{"formula": "AlC2SnY6", "sg": "Fm-3m", "xc": "DFT-HSE06", "calculated VBM–CBM gap [eV]": 0.00}
{"formula": "In4N3P", "sg": "Cm", "xc": "DFT (LDA)", "volume [Å³ per atom]": 17.1}